| formula | space group | functional | result |
|---|---|---|---|
| Ba3SiO5 | I4/mcm | HSE06 | computed VBM–CBM gap 5.0 eV |
| (001) tetragonal HoTiSi surface | P4/nmm, No. 129 | r2SCAN | E_vac − E_F 2.8 eV |
| triclinic Y4NiMn3O12 | P-1, No. 2 | r2SCAN | r2SCAN BTE mean free path Λ_50 at 50% thermal conductivity accumulation at 300 K 38.5 nm; four-phonon scattering fraction for heat-carrying modes at 300 K from the Boltzmann transport equation with r2SCAN 4.7 % |
| HfZrIr2 | Cmcm | Ziman's formula (on r²SCAN's electron-phonon coupling, with PBEsol's spin-orbit correction) | phonon-limited TCR at 300 K 0.352 % per K |